orthorhombic LaLuO₃ in #62 by r²SCAN (remark: doubtful) => me* 2.28 m0
trirutile MgTa₂O₆, at a pressure of 16 GPa by revPBE => me* 1.34 m0
monoclinic SnHfSiO₆ in #3 by PBE => me* 0.85 m0
HfZrO4 in P-4m2, +1.6% uniaxial strain along [110], other dimensions held by WC => me* 0.85 m0
monoclinic Ge₂SiN₄ in #9, (010) in-plane biaxial strain of -4.5% by optB86b-vdW => me* 0.34 m0
trigonal LiSbO₂ in #156, at a pressure of 1 GPa by PBE+D3(BJ) (remark: doubtful) => me* 1.71 m0
orthorhombic ZrWO₅ in #31 by PBE => me* 0.79 m0
orthorhombic ordered Cd₀.₈Hg₀.₂Te in #44 by PBEsol => me* 0.03 m0
trigonal Cs₂PdC₂ in #164 by PBE => me* 0.45 m0
rhombohedral Sc₂AlN₃ in #146 by PBEsol => me* 0.60 m0
orthorhombic PbSnSSe in #38 by LDA (remark: doubtful) => me* 0.12 m0
monoclinic GeSi₂N₄ in #9, -1% [001] uniaxial strain by PBEsol => me* 0.51 m0
Mg4Zn3O7 in R3m, at 4 GPa by PBEsol+D3 => me* 0.31 m0
orthorhombic CsCuCl₃ in #20, (001) in-plane biaxial strain of +1% by BLYP+D3 (remark: doubtful: the gap is so narrow that the bands may be inverted) => me* 3.83 m0
orthorhombic TiSiO₄ in #20, in the GeSiO₄ lattice by optB88-vdW => me* 2.57 m0
Hf2ZrS6, sheet by PBE (remark: doubtful) => me* 0.45 m0